First-principles data

We ran DFT-r2SCAN on tetragonal Co2Pt in I4/mmm and found that its electrons per atom (filled shells, Co 3d) is 7.7, its band centre from the Fermi level (filled shells, Co 3d) is -2.76 eV, its electrons per atom (filled shells, Pt 5d) is 9.0 and its band centre from the Fermi level (filled shells, Pt 5d) is -3.92 eV.

When aluminogermanate sodalite Na4Al3Ge3O12Br is calculated with DFT-r2SCAN, the mean electron mass is 0.47 electron masses.

When trigonal LiEuNiF6 in P-31c is calculated with DFT-HSE06, the sizes of the largest moments within atomic spheres (Eu) is 5.87 μB and the sizes of the largest moments within atomic spheres (Ni) is 1.76 μB.

When hexagonal Hf3Ru3GeSi2 in P-62m is calculated with DFT-r2SCAN (remark: metallic, and in good metals electrons carry most of the heat), the bulk over shear modulus is 1.92, the longitudinal sound speed is 5.61 km/s, the transverse sound speed is 3.11 km/s, the mean sound speed is 3.46 km/s, the Debye temperature is 411 K and the minimum lattice thermal conductivity is 1.0 W/(m K).

We ran DFT-r2SCAN on orthorhombic EuRhIn in Pnma and found that its resistivity times mean free path along worst axis is 22.4 ×10⁻¹⁶ Ω m² and its spin polarisation of current is -37 %.

We ran r2SCAN+rVV10 shifted to the HSE06 gap on ScInS3 in P21/m and found that its refractive index at 589 nm (along c) is 2.53, its refractive index at 589 nm (along b) is 2.57 and its refractive index at 589 nm (perpendicular to the bc plane) is 2.66.

When monoclinic Mg2ScTaN4 in P2/m is calculated with DFT-r2SCAN, the shear modulus is 150 GPa, the Young's modulus is 360 GPa, the Poisson ratio is 0.20, the density is 6.43 g/cm³, the hydrostatic bulk modulus is 201 GPa and the universal anisotropy index is 0.48.

When monoclinic LaTaSe3 in C2/m is calculated with DFT-r2SCAN, the field gradient Vzz (La) is -3.58 ×10²¹ V/m², the field gradient's asymmetry (La) is 0.28, the quadrupole coupling size (La) is 17.8 MHz, the highest NQR line (La) is 3.79 MHz, the field gradient Vzz (Ta) is -15.8 ×10²¹ V/m² and the field gradient's asymmetry (Ta) is 0.68.

We ran DFT-r2SCAN on tetragonal YMg2GeN in P4/mmm (remark: metallic, and in good metals electrons carry most of the heat) and found that its bulk over shear modulus is 1.21, its longitudinal sound speed is 6.81 km/s, its transverse sound speed is 4.27 km/s, its mean sound speed is 4.70 km/s, its Debye temperature is 543 K and its minimum lattice thermal conductivity is 1.3 W/(m K).

When orthorhombic PbZrO3 in Amm2 is calculated with r2SCAN with spin–orbit coupling, the valence spin splitting is 16 meV, the valence spin splitting coefficient α is 0.39 eV Å, the conduction spin splitting is 14 meV and the conduction spin splitting coefficient α is 0.37 eV Å.

We ran DFT-r2SCAN on tetragonal BaLa4In5 in P4/mmm and found that its shear modulus is 19.5 GPa, its Young's modulus is 50.9 GPa, its Poisson ratio is 0.31, its density is 6.49 g/cm³, its hydrostatic bulk modulus is 44.3 GPa and its universal anisotropy index is 3.2.

When triclinic FeV2O6 in P1 is calculated with r2SCAN+U, the energy above hull is 106 meV/atom and the density is 3.12 g/cm³.

When monoclinic CuMnFeTe3 in P21/m is calculated with r2SCAN+rVV10, the magnetisation is 0.052 T and the spin polarisation at Fermi level is 35 %.

When Gd2PdSi3 in P6/mmm is calculated with DFT-r2SCAN, the unscreened plasma energy of free electrons is 3.10 eV, the least unscreened plasma energy over polarisations is 3.04 eV, the lowest plasmon is 15.39 eV, the sunlight absorbed by an opaque piece is 51 %, the daylight through a 10 nm film is 24 % and the width of hyperbolic range is 0.00 eV.

We ran DFT-r2SCAN on Hf2TiRh4As4 in Pm and found that its plasma frequency is 1.89 eV, its rms Fermi velocity is 1.78 ×10⁵ m/s, its resistivity times mean free path is 27.6 ×10⁻¹⁶ Ω m², its lowest plasma frequency is 1.34 eV, its highest plasma frequency is 2.47 eV and its resistivity times mean free path along best axis is 18.2 ×10⁻¹⁶ Ω m².

We ran DFT-r2SCAN on GeV2S4 in C2/m and found that its elastic constant (C44) is 50.5 GPa, its elastic constant (C55) is 43.0 GPa, its elastic constant (C66) is 41.3 GPa, its elastic constant (C15) is -1.6 GPa, its elastic constant (C25) is 4.9 GPa and its elastic constant (C35) is 2.4 GPa.